{"compound": "RuO2", "space_group": "P42/mnm", "system": "Cl migration by the interstitial mechanism, at rest Cl takes a site of O and pushes that atom out", "method": "PBEsol on rescaled r2SCAN geometries", "remark": "not checked against measurements; run without spin, though r2SCAN would give the crystal moments; an unconverged hop may be higher; reaching this path from the most stable site may cost more", "migration barrier for diffusion along [001] (without zero-point energy) [eV]": 0.61, "migration barrier for diffusion along [001] (with zero-point energy from r2SCAN) [eV]": 0.59}